[DFT (PBEsol)] OH-terminated α-cristobalite SiO2(101) with 4.9 single Si-OH groups per nm², band of the scissor of OH2 bonded to Y (one mode per cell) at the reacting site after the step Y-O-H* + HfCl4 → Y-O-HfCl3* + HCl (earlier: YCp3 binds at O-H and loses Cp as CpH, then H2O replaces the grafted group's Cp with OH, releasing CpH (twice)), computational cell 1.6 nm² in area (remark: not checked against measurements; another conformer than in r2SCAN+rVV10; one OH had gained or lost an atom beforehand, which the equation doesn't show; the product may have lower forms): IR intensity per cell from the dynamic dipole normal to the surface = 14 km/mol